{"compound": "the gas-phase abstraction Ni(tmeda)Cl2 + Cl → Ni(CH3N(CH3)CH2CHN(CH3)CH3)Cl2 + HCl", "system": "tmeda: tetramethylethylenediamine", "method": "ωB97X-D3(BJ)", "remark": "spin-contaminated", "Hirshfeld charge on the Ni in the first product [e]": 0.19}